Simulation summary

LDA run on In8P3As5 in P3m1, neutral As vacancy (site 2 of 5), 48-atom cell, from the pure elements (remark: doubtful: it includes the strain energy of another functional's geometry) finished: formation enthalpy = 2.5 eV
GGA-PBEsol run on hexagonal BiIn2Ni6Sb in No. 187, neutral carbon in an interstitial position, 30-atom cell, μ_i = μ_i(pure element) (remark: doubtful: a reported test of magnetic order or of stability may not show what is said of it) finished: formation enthalpy = 0.5 eV